[PET-OMat-S (machine-learned potential)] Ni-In-Au-Ag compound NiIn3AuAg [I4/mmm, #139]: volume = 19.7 Å³/atom
[HSE06] Sn3SeTe2 [P-3m1, #164], As substituting for Se (As_Se), sublattice concentration 1/4 (remark: doubtful: it includes the strain energy of another functional's geometry): substitution energy = 0.87 eV
[r²SCAN+D3(BJ)] CaGeSeO6 [P312], (11-20) surface, 4.9 Å film: ionization potential = 6.79 eV
[HSE12s] NiTa2S6 (nickel tantalum sulfide) [C2/m, #12] (remark: doubtful): theoretical band gap = 0.39 eV